Calculated properties

| Formula | Space group | Theory | Resistivity times mean free path along worst axis [×10⁻¹⁶ Ω m²] |
|---|---|---|---|
| orthorhombic Pt2Si3Y2 | Cmcm | r2SCAN | 45.0 |
| hexagonal Co2ScSn | P63/mmc | r2SCAN | 37.5 |